First-principles data

r2SCAN predicts that Ge2Ru3O10 in Cmmm has a density of 6.68 g/cm³, an energy above competing phases of 38 meV/atom, a cohesive energy of 5.08 eV/atom and a states at Fermi level of 0.25 per eV per atom.